First-principles data

Calculations on ε-iron monosilicide (P2₁3) (at 2 GPa) with PBE yield a wavenumber of the lowest-lying optical phonon at the Brillouin zone centre (negative if imaginary) of 209.2 1/cm. With r2SCAN, we obtain for hexagonal-diamond germanium (P6₃/mmc) a wavenumber of the lowest-lying optical phonon at the Brillouin zone centre (negative if imaginary) of 54.15 1/cm. With PBEsol, we obtain for ordered InP₀.₂As₀.₈ (R3m) a wavenumber of the lowest-lying optical phonon at the Brillouin zone centre (negative if imaginary) of 31.39 1/cm. With MACE-MPA-0 (machine-learned potential), we obtain for AuTlTe2 (I-4m2) (-2.25% biaxial strain in the (001) plane, other dimensions held) a wavenumber of the lowest-lying optical phonon at the Brillouin zone centre (negative if imaginary) of 29.86 1/cm. Calculations on CdZnSSe (Pmm2) with PET-MAD-S 1.6 (machine-learned potential) yield a wavenumber of the lowest-lying optical phonon at the Brillouin zone centre (negative if imaginary) of 62.84 1/cm. With PBE, we obtain for double perovskite BYNO (under biaxial strain of -0.75% in the (110) plane) a wavenumber of the lowest-lying optical phonon at the Brillouin zone centre (negative if imaginary) of -96.05 1/cm, an orientationally averaged electronic relative permittivity ε_r,∞ of 4.803 and a long-wavelength index of refraction (isotropic average) of 2.192. Calculations on ordered Na₀.₅Li₀.₅Cl (P4/mmm) with WC yield a wavenumber of the lowest-lying optical phonon at the Brillouin zone centre (negative if imaginary) of 30.23 1/cm. With MACE-MPA-0 (machine-learned potential), we obtain for Zn₅HgTe₆ (P3m1) a wavenumber of the lowest-lying optical phonon at the Brillouin zone centre (negative if imaginary) of 21.75 1/cm. With PET-OMat-S (machine-learned potential), we obtain for YCoS₃ (Pm-3m) a wavenumber of the lowest-lying optical phonon at the Brillouin zone centre (negative if imaginary) of -194.7 1/cm. With EAM (force field), we obtain for TiMo₆ (Fmmm) a wavenumber of the lowest-lying optical phonon at the Brillouin zone centre (negative if imaginary) of 60.07 1/cm. With SevenNet-l3i5 (machine-learned potential), we obtain for TaTi₂MoCN₃ (P3m1) a wavenumber of the lowest-lying optical phonon at the Brillouin zone centre (negative if imaginary) of 57.66 1/cm. With r2SCAN, we obtain for MgSiN2 (R3m) a wavenumber of the lowest-lying optical phonon at the Brillouin zone centre (negative if imaginary) of 214.8 1/cm. With PET-OMAD-S (machine-learned potential), we obtain for anti-Ruddlesden–Popper Ca₄As₂O (I4/mmm) a wavenumber of the lowest-lying optical phonon at the Brillouin zone centre (negative if imaginary) of 103.5 1/cm. Calculations on disilicon dinitride oxide (Si₂N₂O) (Cmc2₁) with LDA yield a wavenumber of the lowest-lying optical phonon at the Brillouin zone centre (negative if imaginary) of 178.0 1/cm. With MACE-MPA-0 (machine-learned potential), we obtain for Cd₆S₅Se (P3m1) a wavenumber of the lowest-lying optical phonon at the Brillouin zone centre (negative if imaginary) of 22.63 1/cm. Calculations on Pb₂SnRuO₆ (P4/mmm) with SevenNet-0 (machine-learned potential) yield a wavenumber of the lowest-lying optical phonon at the Brillouin zone centre (negative if imaginary) of -124.5 1/cm.